## pristine GaN (10-10) facet, surface N atom (bonded to 3 Ga, and to C of the adsorbate; 0.1 Å above the adsorbate-free surface's top heavy atom) beside intact adsorbed hexafluoroacetylacetone (enol), coverage 1.01 per nm²
r2SCAN+rVV10 results
remark: at best metastable, as a reacted form is lower
shortest N–Ga bond: 1.97 Å
distance from N to its farthest bonded Ga neighbor: 1.99 Å
distance from surface N to the bonded C atom of the adsorbate: 1.53 Å